Calculated properties

A Si atom (bonded to 1 H at 1.65 Å, 1 O at 1.72 Å and 3 Si at 2.39 to 2.43 Å; bonded to the added H; 2.1 Å into the Si from the interface) at interstitial H (charge -1; 3.1 Å into the Si from the interface) in a stack of SiO2 film on the Si(001) substrate in model 2 was studied in HSE (remark: one small model of the interface), where its intrinsic-atomic-orbital (IAO) charge of Si (ground state) equals 0.52 e.